Calculated properties

formula	space group	case	theory	remark	result
ordered Hf0.5Zr0.5O2	Pc, no. 7	ε_biax = +1.6% in the (001) plane	DFT-PBEsol	-	electron effective mass m* 2.32 mₑ
ReSSe	P-6m2	-	optB86b-vdW	-	density of states within about 0.2 eV of the Fermi energy 1.006 states/eV per atom
Ti3NbSi2Ge2	Pmmm, no. 47	-	DFT-PBEsol	-	atomic volume 15.3 Å³/atom
Ba2Fe4P3Br3	Amm2	-1.5% uniaxial strain along [100]	DFT-PBEsol	-	distance from phosphorus to the furthest atom in its first coordination sphere 2.338 Å; mean lateral strain ε_lat 0.557 %
ZrHf2SiO8	Pm	-	DFT-PBEsol	-	hole effective mass (harmonic mean over directions) 1.994 mₑ
ReMoO6	Amm2	-	DFT (LDA)	-	density of states within about 0.2 eV of the Fermi energy 0.168 states/eV per atom
PdPTe	Cm, no. 8	-	DFT (LDA)	-	density of states within about 0.2 eV of the Fermi energy 0.425 states/eV per atom; avg. Fermi velocity v_F 7.553 10⁵ m/s
PtSnS4	P2/m, no. 10	-	DFT (LDA)	doubtful: it includes the strain energy of another functional's geometry	ΔH_f -0.55 eV atom⁻¹
NbCrSe4	-	2D form, biaxially strained in plane by -1.2%	DFT-PBEsol	-	electron work function 5.02 eV
rock-salt InSe	Fm-3m	-	r2SCAN+D3(BJ)-ATM	-	density of states within about 0.2 eV of the Fermi energy 0.472 states/eV per atom; avg. Fermi velocity v_F 8.678 10⁵ m/s; Voigt–Reuss–Hill shear modulus 15.47 GPa; Hill-averaged Young's modulus 42.76 GPa; relative energy vs. the R3m polymorph 114.3 meV per atom; Poisson's ratio (Hill) 0.382
GaNi3Mg2	R-3m, no. 166	+4.5% axial strain along [1-100] at fixed cross-section	DFT-PBEsol	-	density of states within about 0.2 eV of the Fermi energy 0.481 states/eV per atom; E(ε) − E(0) 16.46 meV per atom; uniaxial tensile stress (negative in compression) 8.486 GPa
Hf2AlLiO6	P4/mmm, no. 123	-	DFT (r2SCAN)	-	ΔH_f -2.61 eV atom⁻¹
Fe2PtCo	Pmmm	-	PET-OMat-S (machine-learned potential)	-	atomic volume 12.7 Å³/atom
Nb3CN2	C2/m, no. 12	-	PET-OMAD-S (machine-learned potential)	-	Voigt–Reuss–Hill shear modulus 131.9 GPa; Hill-averaged Young's modulus 343.1 GPa; Poisson's ratio (Hill) 0.301; speed of sound (longitudinal, polycrystalline) 7.507 km s⁻¹; shear sound speed (polycrystalline) 4.004 km s⁻¹; θ_D from elastic constants 603.9 K
Mo2TiWS8	Pmm2, no. 25	-	r2SCAN+rVV10	-	density of states within about 0.4 eV of the Fermi energy 0.268 states/eV per atom
ordered W0.75Mo0.25S2	P-6m2, no. 187	ε_biax = -3% in the (0001) plane	GFN1-xTB (tight binding)	-	atomic volume 16.3 Å³/atom